According to LAK with a full core hole on r²SCAN geometries, an O atom (of a hydroxyl; neighbours Zn at 2.12 Å (which has 4 O), In at 2.25 Å (5 O), In at 2.40 Å (6 O); H at 0.970 Å; 0.97 Å from the defect) at interstitial H (charge +1; as a hydroxyl; nearest metals In at 2.8 Å, Zn at 2.9 Å, In at 3.0 Å, Zn at 3.0 Å and In at 3.1 Å) in underdense amorphous InGaZnO4 of density 5.24 g/cm³ (1 eV broadening, energy scale calibrated to ZnO's measured peak) (remark: not checked against measurements; a learned potential made the glass; includes a lasting rearrangement of the glass) has an O K-edge absorption cross section at the 1st of 3 peaks of 1.08 Mb, a X-ray absorption cross-section σ at the 2nd of 3 O K-edge peaks of 1.10 Mb and an O K-edge NEXAFS cross section at the 3rd of 3 maxima of 0.50 Mb.